First-principles data

MACE-MPA-0 (machine-learned potential) gives cubic calcium magnesium oxide (CaMg3O4) [Pm-3m, cubic] an energy of mixing from CaO and MgO in the Fm-3m structure of 133.5 meV/atom.
PBE+D3(BJ) predicts that the (110) surface of orthorhombic tridymite (SiO2) [C2221, orthorhombic] (13.2 Å thick film) has an ionization energy of 6.53 eV. As measured, SiO2 (amorphous) has an ionisation energy of 9.4 eV.